Calculated properties

Calculations on cyclo[CCCHCHCCHCHCH](ads) → CHCHCCCHCHCCH(ads) on Rh(100) with harmonic transition-state theory on rev-vdW-DF2 (remark: this method missed its lab check on barriers) yield a log10 of the forward rate constant in s⁻¹ (200 °C) of 5.2, a log10 of the forward rate constant in s⁻¹ (300 °C) of 6.7, a log10 of the forward rate constant in s⁻¹ (400 °C) of 7.8 and a log10 of the backward rate constant in s⁻¹ (300 °C) of -4.2.
With a mean-field microkinetic model on rev-vdW-DF2 (worse than guessing on published processes), we obtain for thermal ALD of ZrAl3 on Al-terminated D023-ZrAl3(110) from Zr(N(CH3)2)4, then AlCl3, then H2 (doses: 10 Pa for 2 s then 100 Pa for 10 s then 100 Pa for 10 s, with 5 s purges) (remark: this model missed its lab check; growth from the precursor alone may be false; the model has no sink for the precursor's carbon, so any that stays limits growth; some by-products' volatility is assumed; saturation is unsure, as dense layers rebuild the surface; etching, with solid ZrC favoured; that may be false, as this functional puts deposition too far uphill; the precursor alone deposits more if its residues can form a compound; not yet steady; etching may be this functional's error) a net Al growth per cycle (300 °C) of -0.49 atoms/nm² and a net Zr growth per cycle (300 °C) of -0.16 atoms/nm².